1. BiSb₃S₄Br₄ (Pm): PBE+D3 (remark: doubtful: it includes the strain energy of another functional's geometry) SbSBr–BiSBr mixing energy (Pnma endmembers as reference) 1.191 meV/atom